{"compound": "V2O5", "space_group": "P4/n", "method": "HSEsol", "magnetic moment [μB per atom]": 0.00}